## RhNiCuGa [F-43m]
r2SCAN meta-GGA results
volume: 12 Å³/atom

## Sc2MnNbO7 [Cm]
HISS results
remark: doubtful
electron band mass: 5.76 m₀

## Zr2VMo2 [R-3m], in the Ti2VMo2 lattice
BLYP results
DOS within ~0.2 eV of EF: 1.095 states/eV per atom

## ordered W0.5Mo0.5Se1.25Te0.75 [P3m1]
rVV10 results
electron band mass: 0.80 m₀

## ScPt3Al2 [P4/mmm]
OFR2 results
DOS within ~0.2 eV of EF: 0.405 states/eV per atom

## cubic cesium hafnium bromide, starting from the Fm-3m structure
r²SCANh results
computed Eg^dir: 4.379 eV

## rock-salt magnesium selenide [Fm-3m]
PET-OMAD-S (machine-learned potential) results
shear modulus (VRH average): 42.32 GPa
Young's modulus (Voigt–Reuss–Hill average): 103.8 GPa
total energy per atom referenced to the zinc-blende (B3) structure: -52.69 meV atom⁻¹
Hill-averaged Poisson ratio: 0.226
longitudinal wave velocity of the polycrystalline aggregate: 5.307 km/s
transverse acoustic velocity vT in polycrystalline form: 3.157 km/s

## SrMg2N2 [P-3m1], under uniaxial strain of +0.75% in the [1-100] direction
PET-OMat-S (machine-learned potential) results
E_strained − E_unstrained: 0.415 meV atom⁻¹
σ (uniaxial, tension positive): 1.221 GPa